DFT results

Crystal & Space group & Theory & Magnetic moment per atom [μ_B/atom] \\
\hline
La$_{3}$Ba$_{2}$AsSe$_{2}$S$_{2}$ & #139 & PBEsol & 0.0 \\